DFT results

Calculations on Ag2InGe (Cmmm) with r²SCAN yield a density of 8.37 g/cm³, an energy above the lowest-energy combination of other phases of 166 meV per atom, a cohesive energy per atom of 2.88 eV per atom and a density of states at the Fermi energy of 0.29 per eV per atom.

Calculations on BaNi2Al (#10) with r²SCAN yield an atomic volume of 23.1 A^3/atom.